compound; symmetry; functional; result
HfSnSe₂Te₂; C2/m, monoclinic; rVV10; mean atomic volume 30 Å³ per atom
Li₂ClI; I-42d, tetragonal; evGW0@PBEsol; calculated band gap 6.8 eV
Mg2AuGaS4; I-42m; HSE06 hybrid DFT; average electron effective mass 0.22 m_0
Si₄C₃Ge; Pmm2, orthorhombic; HSE06 hybrid DFT; N(E) within ~0.2 eV of E_F 0.077 states/eV per atom